First-principles data

crystal; symmetry; system; method; remark; result
diamond cubic Si; Fd-3m; N_{i}–C_{Si}, total magnetic moment 0 μB for q = +1 and 1 μB for q = 0; r2SCAN meta-GGA; this method missed its lab check; "transition level above valence band (+1/0) 0.16 eV; transition level below conduction band (+1/0) 0.61 eV"
4H-SiC; -; Cl_{C}–B_{Si}, 4H polytype, charge -1, spin 1/2, on the hexagonal site of C and the quasi-cubic site of Si, about C1 symmetry, nucleus: C with 4 Si at 1.88 to 1.89 Å, 4.42 Å from the atom with the most spin; DD-PBE0 on HSE06 geometries; -; "isotropic ¹³C hyperfine coupling a 23.5 MHz; axial ¹³C hyperfine coupling b (A∥ = a + 2b) 1.47 MHz; net spin on the atom (in its Voronoi cell) 0.016 electrons"
ZrSiO4; I41/amd; P on Si's site next to a vacancy of O, in its lowest form at each charge; r2SCAN meta-GGA; "the spin is unsure; not checked against measurements"; "relaxation volume (charge -1, Fermi level at the valence band top) -1.4 Å³; relaxation volume (charge -1, Fermi level at the conduction band bottom) -5.8 Å³; slope of the formation energy with tensile biaxial strain in the (001) plane (charge -1, Fermi level at the valence band top) 65 meV/%; slope of the formation energy with tensile strain under uniaxial stress along [100] (charge -1, Fermi level at the valence band top, minimum over orientations) 12 meV/%; slope of the formation energy with tensile strain under uniaxial stress along [100] (charge -1, Fermi level at the valence band top, maximum over orientations) 50 meV/%"
a single Fe adatom on Ru(0001), with a full layer of H in fcc hollows; -; -; transition-state theory on r²SCAN+rVV10; this method missed its lab check on barriers; "rate per path of hopping in the easiest direction (25 °C) 26000 s⁻¹; rate per path of hopping in the easiest direction (100 °C) 1.1e+06 s⁻¹; rate per path of hopping in the easiest direction (250 °C) 8.4e+07 s⁻¹; rate per path of hopping in the easiest direction (400 °C) 9.2e+08 s⁻¹"
hydroxylated m-HfO2(-111) surface with terminal OH, bridging OH and H2O coverages of 2.3, 2.3 and 2.3 nm⁻²; -; "surface O atom (bonded to H and 3 Hf; 1.6 Å below the adsorbate-free surface's top heavy atom) beside reacted NF3 (split into FNO (with O from the slab, with no bond to the surface) and 2 × F (on Hf)), surface coverage 0.76 nm⁻²"; HSE06 ΔSCF on r²SCAN+rVV10 geometries; "its lab check passed, but had no case like this; other products may be lower"; "core-level O 1s binding energy (from the vacuum level of the adsorbate-free surface, calibrated to one measured line) 536.68 eV; core-level O 1s binding-energy shift (relative to the substrate's own line) 1.96 eV"
hydroxylated hexagonal La2O3(0001) surface with 10.0 OH/nm²; -; "reaction O-H* + O-ZrCl3* → (O)2ZrCl2* + HCl (later ligand exchange; following O-H* + ZrCl4 → O-ZrCl3* + HCl; the grafted Zr is bonded to one O and two OH of the surface), surface supercell of 1.20 nm²"; r²SCAN+rVV10; "this method missed its lab check on barriers; a lower path may exist; may be largely strain; other bonds change too; the path ends above the lowest product, and the step's own rise may be far lower"; overall barrier (largest rise from any state to a later one, desorption included) 2.41 eV
oxidative addition reaction Ru(CH2CHCH2)2 + CH3CH2I → Ru(CH2CHCH2)2(C2H5)I in the gas phase; -; -; transition-state theory with Eckart tunneling on ωB97M-V//ωB97X-D3(BJ); "this method missed its lab check on rates; part of the path wasn't followed, so the barrier may be higher; overstated, as the saddle lies below the reactants; may be far slower at low pressure; backside and radical paths weren't searched"; "log10 of the rate constant in cm³ molecule⁻¹ s⁻¹ (100 °C, high-pressure limit) -10.9; log10 of the rate constant in cm³ molecule⁻¹ s⁻¹ (200 °C, high-pressure limit) -12.0; log10 of the rate constant in cm³ molecule⁻¹ s⁻¹ (300 °C, high-pressure limit) -12.6; log10 of the rate constant in cm³ molecule⁻¹ s⁻¹ (400 °C, high-pressure limit) -13.1"
amorphous InGaZnO_x (In/Ga/Zn molar ratio 2/1/3); -; "O atom (bonded to 3 In and 1 Zn; 3.27 Å from the defect) at interstitial H (charge +1; as a hydroxyl; nearest metals In at 2.6 Å, Ga at 2.6 Å, In at 2.7 Å, In at 3.1 Å and In at 3.2 Å)"; LAK on r²SCAN geometries; "such values missed their lab check; a learned potential made the glass; includes a lasting rearrangement of the glass"; quadrupole coupling C_Q of ¹⁷O 1.69 MHz
TiN(001)/a-SiO2/TiN(001) (+1.7 O/nm²); -; "N atom (bonded to 5 Ti at 2.04 to 2.22 Å; 3.7 Å from the defect's centre; in the electrode's outer plane) at La on Si's site (2.9 Å into the amorphous SiO2 from the electrode's outer plane) in a stack"; PBEsol ΔSCF on r²SCAN geometries; "atoms' shifts narrowly missed their lab check; one small model of the interface; atoms move off their sites"; "core-level N 1s binding-energy shift (relative to the same atom without the defect) -0.61 eV; initial-state part of the N 1s shift (relative to the same atom without the defect) -0.19 eV; final-state (screening) part of the N 1s shift (relative to the same atom without the defect) -0.42 eV"
amorphous Ga-Zn-O with Ga:Zn = 1:5; -; "O atom (bonded to 4 Zn; 3.70 Å from the defect) at an O vacancy holding two H (charge +2; as one H on metal and a hydroxyl; the missing O was bonded to 2 Ga and 1 Zn; nearest metals Ga at 1.7 Å, Zn at 2.0 Å, Ga at 2.9 Å, Zn at 3.0 Å and Ga at 3.3 Å)"; r2SCAN meta-GGA; "not checked against measurements; a learned potential made the glass; without the cell's charged background, about 0.2 eV higher per unit of positive charge; with the core hole its sign may differ"; "initial-state O 1s binding-energy shift (relative to its element's mean in the defect-free film) -0.25 eV; initial-state O 1s binding-energy shift (relative to the same atom without the defect) 0.01 eV"
a free-standing (010) film of 3 cation layers cut from polar orthorhombic (Pca21) Hf0.5Zr0.5O2; -; polar axis c, Hf and Zr in alternate planes, bare; r²SCAN+rVV10; "not checked against measurements; it may have no barrier to the lower form; only metastable"; magnitude of the difference between its faces' vacuum levels 0.21 eV
α-Al2O3; R-3c; Ge on Al's site next to Ge on Al's site, in its lowest form at each charge; HSE06 hybrid DFT; "the pair may not be bound; its two charges lie on unlike sites or axes; not checked against measurements"; "transition level above the valence band top at a hydrostatic volume change of -1.5% (0/-2) 6.239 eV; transition level above the valence band top at a hydrostatic volume change of +1.5% (0/-2) 5.951 eV; transition level above the valence band top at -2% biaxial strain in the (001) plane (0/-2) 6.475 eV; transition level above the valence band top at +2% biaxial strain in the (001) plane (0/-2) 5.522 eV; transition level above the valence band top at -1% strain under uniaxial stress along [100] in the most favourable orientation (0/-2) 6.150 eV; transition level above the valence band top at +1% strain under uniaxial stress along [100] in the most favourable orientation (0/-2) 5.977 eV"